Computed values

Task: estimate the DFT (r2SCAN) result for NaB2AsO6 [#148].
Answer: formation energy -2.08 eV/atom

Q: What does DFT (r2SCAN) give for NaF2(BF4) [C2/m]?
A: The formation energy is -2.37 eV/atom.